Computed values

alpha-GaAsO₄ by HSE06 => calculated band gap 5.4 eV
cubic Li₃Sb by HSE06 => calculated band gap 1.2 eV [lab value: band gap 1.25 eV (β)]